Formula, Space group, Case, Theory, Remark, Result
NiWO4, P2/c, "+2% biaxial strain in the (010) plane, other dimensions held", HSE06 hybrid DFT, -, net spin moment 0.33 Bohr magnetons per atom
Cd4Sb2Se, "I4/mmm, #139", -, BEEF-vdW, -, volume per atom 31.6 A^3/atom
Ti4CoAg3, P4/mmm, -, DFT (PBEsol), doubtful: it relaxed to a cell whose proportions differ from the given one's by over 8%, net spin moment 0.04 Bohr magnetons per atom
IrNi2Sn, P4/mmm, -, HSE06 hybrid DFT, doubtful: it includes the strain energy of another functional's geometry, formation energy from the elements -0.17 eV per atom